Calculated properties

Task: estimate the DFT (PBEsol) result for Bi3 Ge2 O10 Sb1 [P1].
Answer: mean electron effective mass 0.49 electron masses

Q: What does r²SCAN-L give for the (001) facet of Ge1 Nb1 Ni1 [I4/mmm] (19.3 Å film)?
A: The work function is 3.32 eV.